Simulation summary

Q: What does HSE06 give for SrSn2Se3 (P-3m1)?
A: The computed minimum direct band gap is 0.757 eV.